* a-Si$_{3}$N$_{4}$ slab terminated by NH$_{2}$ (4.3 nm⁻²) and NH (4.3 nm⁻²), reaction [C4H8O]* + Ru(tmm)(CO)3 → [C4H8O]Ru(tmm)(CO)2* + CO (Ru(tmm)(CO)3 = tricarbonyl(trimethylenemethane)ruthenium) at a full inhibitor layer of butanal (bound by butanal → C4H8O*; 0.9 per nm²), supercell area 1.16 nm², p$_{gas}$ = 10 Pa: transition-state theory on ωB97M-V//r2SCAN+rVV10 (remark: not checked against measurements; a spectator ligand has slipped on or left its metal; its edge-sharing tetrahedra may be unusually reactive; one patch of a glass that a learned potential made; the slab has a lower form; with estimated vibrations) log10 of the site-normalized net reaction rate in s⁻¹ at 150 °C, with competing channels neglected -26.0, log10 of the site-normalized net reaction rate in s⁻¹ at 250 °C, with competing channels neglected -21.1, log10 of the site-normalized net reaction rate in s⁻¹ at 350 °C, with competing channels neglected -17.7
* amorphous Al$_{2}$O$_{3}$ with 7.2×10¹⁴ OH/cm², reaction C3H9OSi* + H2 → C3H10OSi + H* at a full inhibitor layer of (diethylamino)trimethylsilane (bound by SiMe3(NEt2) + H* → SiC3H9* + C4H11N; 2.7 per nm²), supercell area 1.11 nm², p$_{gas}$ = 10 Pa: transition-state theory on ωB97M-V//r2SCAN+rVV10 (remark: r2SCAN+rVV10 missed its lab check on layers' densities and losses; one patch of a glass that a learned potential made; the slab has a lower form) log10 of the site-normalized net reaction rate in s⁻¹ at 150 °C, with competing channels neglected -20.0, log10 of the site-normalized net reaction rate in s⁻¹ at 250 °C, with competing channels neglected -14.8, log10 of the site-normalized net reaction rate in s⁻¹ at 350 °C, with competing channels neglected -11.7, log10 of the site-normalized net reaction rate in s⁻¹ at 450 °C, with competing channels neglected -9.7
* amorphous HfO2 with 6.7 OH per nm², reaction O-H* + HfCp(NMe2)3 → O-Hf(C5H5)(NMe2)2* + HNMe2 (HfCp(NMe2)3 = (cyclopentadienyl)tris(dimethylamido)hafnium) at a full inhibitor layer of trichloro(propyl)silane (bound by Si(nPr)Cl3 + H* → SiC3H7Cl2* + HCl; 2.5 per nm²), 1.19 nm² cell, gas at 10 Pa: transition-state theory on HSE06-D3(BJ)//r2SCAN+rVV10 (remark: not checked against measurements; a higher saddle may lie on the way; a spectator ligand has slipped on or left its metal; an unconfirmed saddle; one patch of a glass that a learned potential made; with estimated vibrations) log10 of the site-normalized net reaction rate in s⁻¹ at 150 °C, with competing channels neglected -31.9, log10 of the site-normalized net reaction rate in s⁻¹ at 250 °C, with competing channels neglected -27.2, log10 of the site-normalized net reaction rate in s⁻¹ at 350 °C, with competing channels neglected -24.0
* amorphous SiO$_{2}$ with 4.1×10¹⁴ OH/cm², reaction O-H* + HfI4 → O-HfI3* + HI, supercell area 1.45 nm², p$_{gas}$ = 10 Pa: transition-state theory on HSE06-D3(BJ)//r2SCAN+rVV10 (remark: r2SCAN+rVV10 missed its lab check on sticking probabilities; one patch of a glass that a learned potential made; the adsorbed and transition states count from slightly different forms of the surface; the slab has a lower form) log10 of the site-normalized net reaction rate in s⁻¹ at 150 °C, with competing channels neglected 4.0, log10 of the site-normalized net reaction rate in s⁻¹ at 250 °C, with competing channels neglected 3.9, log10 of the site-normalized net reaction rate in s⁻¹ at 350 °C, with competing channels neglected 3.9, log10 of the site-normalized net reaction rate in s⁻¹ at 450 °C, with competing channels neglected 3.9
* Ru(0001) (clean surface), reaction [C2H3O2]* + Ru(EtCp)(NC4H4) → EtCp* + [C2H3O2]Ru(NC4H4)* (Ru(EtCp)(NC4H4) = (ethylcyclopentadienyl)(pyrrolyl)ruthenium) at a full inhibitor layer of acetic acid (bound by AcOH → C2H3O2* + ½ H2; 7.6 per nm²), less one molecule per cell,, supercell area 1.57 nm², p$_{gas}$ = 10 Pa: transition-state theory on r2SCAN+rVV10 (remark: not checked against measurements; from a constrained structure, not a true saddle; the final products' energy is unknown; with estimated vibrations) log10 of the site-normalized net reaction rate in s⁻¹ at 150 °C, with competing channels neglected -52.1, log10 of the site-normalized net reaction rate in s⁻¹ at 250 °C, with competing channels neglected -42.4, log10 of the site-normalized net reaction rate in s⁻¹ at 350 °C, with competing channels neglected -35.7
* W(110) (clean surface), reaction CH3O3S* + H2 → MeSO3H + H* at a full inhibitor layer of methanesulfonic acid (bound by MeSO3H → CH3SO3* + ½ H2; 6.1 per nm²), supercell area 1.48 nm², p$_{gas}$ = 10 Pa: transition-state theory on rev-vdW-DF2//r2SCAN+rVV10 (remark: r2SCAN+rVV10 missed its lab check on layers' densities and losses; a higher saddle may lie on the way; the loss may only thin the layer) log10 of the site-normalized net reaction rate in s⁻¹ at 150 °C, with competing channels neglected -9.4, log10 of the site-normalized net reaction rate in s⁻¹ at 250 °C, with competing channels neglected -7.0, log10 of the site-normalized net reaction rate in s⁻¹ at 350 °C, with competing channels neglected -5.3, log10 of the site-normalized net reaction rate in s⁻¹ at 450 °C, with competing channels neglected -4.1
* Cu(111) (clean surface), reaction [C5HF6O2]* + Hf(NMe2)4 → NMe2* + [C5HF6O2]Hf(NMe2)3* (Hf(NMe2)4 = tetrakis(dimethylamido)hafnium) at a full inhibitor layer of hexafluoroacetylacetone (enol) (bound by Hhfac → C5HO2F6* + ½ H2; 2.7 per nm²), supercell area 1.48 nm², p$_{gas}$ = 10 Pa: transition-state theory on rev-vdW-DF2//r2SCAN+rVV10 (remark: not checked against measurements; a surface atom is drawn up, over an unknown barrier; from a constrained structure, not a true saddle; the product can fall back, so it assumes a further step that takes 1 s; with estimated vibrations) log10 of the site-normalized net reaction rate in s⁻¹ at 150 °C, with competing channels neglected -21.9, log10 of the site-normalized net reaction rate in s⁻¹ at 250 °C, with competing channels neglected -21.2, log10 of the site-normalized net reaction rate in s⁻¹ at 350 °C, with competing channels neglected -20.7
* Pt(111) (clean surface), reaction MoCl5 → MoCl4* + Cl* at a full inhibitor layer of acetic acid (bound by AcOH → C2H3O2* + ½ H2; 7.2 per nm²), supercell area 1.67 nm², p$_{gas}$ = 10 Pa: transition-state theory on r2SCAN+rVV10 (remark: not checked against measurements; a surface atom is drawn up, over an unknown barrier; an inhibitor lifts off the surface, over an unknown barrier; an unconfirmed saddle; each molecule is taken to wait as the bound ion; includes a rearrangement of the surface; the adsorbed precursor is ionized, so this holds only at about one per cell; the inhibitors move aside, over an unknown barrier; the product can fall back, so it assumes a further step that takes 1 s; with estimated vibrations) log10 of the site-normalized net reaction rate in s⁻¹ at 250 °C, with competing channels neglected -13.2, log10 of the site-normalized net reaction rate in s⁻¹ at 400 °C, with competing channels neglected -12.7, log10 of the site-normalized net reaction rate in s⁻¹ at 550 °C, with competing channels neglected -12.8
* amorphous Ta2O5 with 4.7 OH per nm², reaction O-H* + HfCl4 → O-HfCl3* + HCl at a full inhibitor layer of bis(dimethylamino)dimethylsilane (bound by SiMe2(NMe2)2 + H* → SiC4H12N* + C2H7N; 3.1 per nm²), less one molecule per cell,, 1.27 nm² cell, gas at 10 Pa: transition-state theory on optB88-vdW//r2SCAN+rVV10 (remark: not checked against measurements; one patch of a glass that a learned potential made; other bonds change too; the slab has a lower form; with estimated vibrations) log10 of the site-normalized net reaction rate in s⁻¹ at 150 °C, with competing channels neglected 3.9, log10 of the site-normalized net reaction rate in s⁻¹ at 250 °C, with competing channels neglected 3.3, log10 of the site-normalized net reaction rate in s⁻¹ at 350 °C, with competing channels neglected 2.7
* bare Mo(110), reaction Ru(EtCp)2 → C14H17Ru* + H* (by C-H scission; Ru(EtCp)2 = bis(ethylcyclopentadienyl)ruthenium) at a full inhibitor layer of butanal (bound by butanal → C4H7O* + ½ H2; 5.9 per nm²), less one molecule per cell,, 1.54 nm² cell, gas at 10 Pa: transition-state theory on rev-vdW-DF2//r2SCAN+rVV10 (remark: not checked against measurements; assumes that the H is carried off; with estimated vibrations) log10 of the site-normalized net reaction rate in s⁻¹ at 150 °C, with competing channels neglected -15.6, log10 of the site-normalized net reaction rate in s⁻¹ at 250 °C, with competing channels neglected -12.9, log10 of the site-normalized net reaction rate in s⁻¹ at 350 °C, with competing channels neglected -11.1